DFT results

Formula; Space group; Functional; Reflectance at 450 nm [%]; Reflectance at 550 nm [%]; Reflectance at 633 nm [%]; Reflectance at 650 nm [%]
Ba3Pd4In4; I-43m, cubic; r²SCAN; 46; 49; 46; 49